Calculated properties

At the harmonic transition-state theory on r2SCAN+rVV10//rev-vdW-DF2 level, the reaction RuOF4* + Si* → RuOF3* + SiF* on Ru(0001) precovered with 11.8 Si per nm² (1.02 nm² cell) (remark: the same calculation in rev-vdW-DF2 missed its lab check on clean surfaces' barriers; the surface itself rearranges; an adsorbed state may be short-lived; it may split as it lands; the layer has a lower arrangement that the search missed; the barrier may be too high, as the path starts above the reactants' lowest state; the layer rearranges into a higher form than its reference, and a lower one may exist; only an estimate, as no saddle converged; may be too fast, as any rise to the separated fragments isn't counted) shows a log10 of the forward rate constant in site⁻¹ s⁻¹ at 200 °C and unit coverages of -5.2, a log10 of the forward rate constant in site⁻¹ s⁻¹ at 300 °C and unit coverages of -2.0 and a log10 of the forward rate constant in site⁻¹ s⁻¹ at 400 °C and unit coverages of 0.2.
According to harmonic transition-state theory on optB88-vdW//rev-vdW-DF2, the surface reaction CO(a) → C(a) + O(a) on the Ir(100) facet (remark: the same calculation in rev-vdW-DF2 missed its lab check on barriers) has a log₁₀ of the forward rate constant k_f (s⁻¹) at 200 °C of -10.7, a log₁₀ of the forward rate constant k_f (s⁻¹) at 300 °C of -6.8, a log₁₀ of the forward rate constant k_f (s⁻¹) at 400 °C of -4.0, a common logarithm of the rate constant of the back reaction in s⁻¹ per site, at 300 °C and unit coverages of 0.9 and a log10 of the probability of reaction per surface impingement from the gas at 300 °C of -3.6.
According to harmonic transition-state theory on RPBE//rev-vdW-DF2, the reaction CH3C(CH3)OH* → CH3C(CH2)OH* + H* on Pt(111) has a log₁₀ of the forward rate constant k_f (s⁻¹) at 200 °C of 4.2, a log₁₀ of the forward rate constant k_f (s⁻¹) at 300 °C of 5.7, a log₁₀ of the forward rate constant k_f (s⁻¹) at 400 °C of 6.7 and a common logarithm of the rate constant of the back reaction in s⁻¹ per site, at 300 °C and unit coverages of 4.4.
According to harmonic transition-state theory on optB88-vdW//rev-vdW-DF2, the reaction cyclo[C(CHCH2)CHCHCHCH]* → cyclo[C(CHCH2)CCHCHCH]* + H* on Al-terminated NiAl(100) (remark: the same calculation in rev-vdW-DF2 missed its lab check on barriers) has a log₁₀ of the forward rate constant k_f (s⁻¹) at 200 °C of -6.6, a log₁₀ of the forward rate constant k_f (s⁻¹) at 300 °C of -3.2, a log₁₀ of the forward rate constant k_f (s⁻¹) at 400 °C of -0.7 and a common logarithm of the rate constant of the back reaction in s⁻¹ per site, at 300 °C and unit coverages of -2.5.
At the harmonic transition-state theory on RPBE//rev-vdW-DF2 level, the bond-breaking step RhCl(PF3)2* → Rh(PF3)2* + Cl* on oxygen-precovered rhodium (111), 5.1 O nm⁻² (1.57 nm² cell) (remark: the barrier may be too high, as the path starts above the reactants' lowest state; may be too fast, as any rise to the separated fragments isn't counted) shows a log₁₀ of the forward rate constant k_f (s⁻¹) at 200 °C of 9.3, a log₁₀ of the forward rate constant k_f (s⁻¹) at 300 °C of 9.9, a log₁₀ of the forward rate constant k_f (s⁻¹) at 400 °C of 10.3 and a common logarithm of the reaction probability per surface collision from the gas phase at 300 °C, layer blocking not included of -2.0.
According to harmonic transition-state theory on optB88-vdW//rev-vdW-DF2, splitting of SiH3SiHSiH2* into SiH2SiH* + SiH3* on the mixed cobalt/silicon-terminated CoSi2(110) surface (remark: the same calculation in rev-vdW-DF2 missed its lab check on barriers; the saddle is mainly another motion than the bond's breaking) has a log₁₀ of the forward rate constant k_f (s⁻¹) at 200 °C of 11.6, a log₁₀ of the forward rate constant k_f (s⁻¹) at 300 °C of 11.7, a log₁₀ of the forward rate constant k_f (s⁻¹) at 400 °C of 11.7 and a common logarithm of the rate constant of the back reaction in s⁻¹ per site, at 300 °C and unit coverages of 5.1.
According to harmonic transition-state theory on rev-vdW-DF2, the reaction HI* → H* + I* on Mo(110) precovered with 1.8 CH2CHCHCH2 per nm² (1.12 nm² cell) (remark: this method missed its lab check on clean surfaces' barriers; the layer has a lower arrangement that the search missed; the saddle is mainly another motion than the bond's breaking) has a log₁₀ of the forward rate constant k_f (s⁻¹) at 200 °C of 10.9, a log₁₀ of the forward rate constant k_f (s⁻¹) at 300 °C of 11.1, a log₁₀ of the forward rate constant k_f (s⁻¹) at 400 °C of 11.3 and a common logarithm of the rate constant of the back reaction in s⁻¹ per site, at 300 °C and unit coverages of -11.4.
According to harmonic transition-state theory on r2SCAN+rVV10//rev-vdW-DF2, the decomposition of chemisorbed or physisorbed TiCl2 to surface-bound TiCl and Cl on Si/Ti-terminated Ti5Si3(0001) (remark: the same calculation in rev-vdW-DF2 missed its lab check on barriers; run without spin, with rev-vdW-DF2's change with spin added; the program warned about an electronic state) has a log₁₀ of the forward rate constant k_f (s⁻¹) at 200 °C of 8.6, a log₁₀ of the forward rate constant k_f (s⁻¹) at 300 °C of 9.3, a log₁₀ of the forward rate constant k_f (s⁻¹) at 400 °C of 9.8 and a common logarithm of the rate constant of the back reaction in s⁻¹ per site, at 300 °C and unit coverages of 5.3.